compound	symmetry	system	functional	remark	work function [eV]
MgLaZn	P-62m	(10-10) surface, 19.1 Å film	v2-sregTM	-	2.83
monoclinic KAgInCl6(100) surface	C2	3.5-Å-thick slab	r2SCAN	-	6.37
RhSb	-	(001) film, about 10 Å thick	r2SCAN	-	4.74
Ru2CoCuAl4	P4mm	(110) surface, 6.3 Å film	HSE06	doubtful	4.77
orthorhombic NbW2Mo(010) surface	Immm	4.5-Å-thick slab	HSE06	-	4.50
tetragonal Ba3Mg2(110) surface	P4/mmm	9.1-Å-thick slab	PBEsol	-	2.55
rhombohedral NbMo6(0001) surface	R-3m	12.7-Å-thick slab	PBEsol	-	4.11
LaY2In	I-4m2	(100) surface, 4.8 Å film	PBEsol	-	2.90
orthorhombic InGa2N2As(010) surface	Imm2	3.6-Å-thick slab	r2SCAN+rVV10	-	3.47
BaScSi	P4/nmm	(100) surface, 4.8 Å film	r2SCAN	-	2.61
CsCl-type FeSi(110) surface	-	17.4-Å-thick slab	LDA	-	5.21
tetragonal LaNbPO(100) surface	P4/nmm	12.0-Å-thick slab	MS0	-	3.37
cubic TiMnRuSn(110) surface	F-43m	4.3-Å-thick slab	LDA	-	4.38
tetragonal MgPt2In(100) surface	I4/mmm	8.3-Å-thick slab	r2SCAN+rVV10	-	4.25
trigonal Nb2CN(11-20) surface	P3m1	7.7-Å-thick slab	r2SCAN	-	3.62
PdNiSn	-	slab cut parallel to the (010) plane, ca. 9 Å thick, in the ordered crystal's own setting	r2SCAN	-	4.60
Ti8Ta	I4/mmm	(110) surface, 18.4 Å film	r2SCAN+D3(BJ)-ATM	-	4.19
trigonal LaZn2As2(11-20) surface	P-3m1	8.5-Å-thick slab	vdW-DF2	-	3.81
tetragonal TiNb2Cu(110) surface	P4mm	4.6-Å-thick slab	BEEF-vdW	-	4.40
tetragonal Au2Zn2In(101) surface	I4/mmm	10.7-Å-thick slab	BEEF-vdW	-	4.42
Zr4NiZn3	P4/mmm	(110) surface, 4.6 Å film	r2SCAN	-	3.81
monoclinic TaW2SnS8	Cm	2D sheet, 2L	rVV10	-	5.95
La5Ga4Al	P4/mmm	(101) surface, 7.3 Å film	HSE06	-	3.27
rhombohedral SrAl(11-20) surface	R-3m	4.5-Å-thick slab	r2SCAN+rVV10	-	2.92
tetragonal Ti2Nb2CN3(110) surface	P4mm	6.5-Å-thick slab	PBEsol	-	3.11
hexagonal HfPo(11-20) surface	P63/mmc	7.4-Å-thick slab	r2SCAN+SOC	-	3.63
ScZr2Zn6	-	(10-10) film, about 13 Å thick ({11-20} on the underlying hexagonal axes), with Mg for the outermost Zn	HSE06	-	3.95
RuCo3Cu	R3m	(11-20) surface, 3.8 Å film	r2SCAN	-	4.27
hexagonal ScAl2(11-20) surface	P6/mmm	8.9-Å-thick slab	mBEEF	-	4.32
tetragonal RuPt5Pd4(110) surface	P4/mmm	7.7-Å-thick slab	r2SCAN	-	5.32
orthorhombic Y2CuTe(110) surface	Cmcm	7.9-Å-thick slab	PBEsol	-	3.04
tetragonal CeRuAsO(101) surface	P4/nmm	10.8-Å-thick slab	r2SCAN	-	4.14